Computed values

1. Ti2W2AlC3 (P-6m2), N_{C} defect (next to 6 Ti), 5.56% N-doped: HSE06 density of states within about 0.4 eV of the Fermi level 0.360 states/eV per atom
2. Y3Ag2Al7 (C2/m), Pb_{Al} defect (6-fold site), 1 out of 21: HISS density of states within about 0.4 eV of the Fermi level 0.258 states/eV per atom